First-principles data

At the r2SCAN+rVV10 level, Co(CO)3(NO) adsorbed on methylated amorphous SiO2 (a model of SiOCH), with 2.8 Si-CH3 and 1.4 OH per nm² (1.45 nm² cell) (remark: one patch of a glass that a learned potential made; the slab may have a lower form) shows a closest approach of the molecule's N to any surface H atom of 2.38 Å and a Bader net charge of the adsorbate of 0.02 e.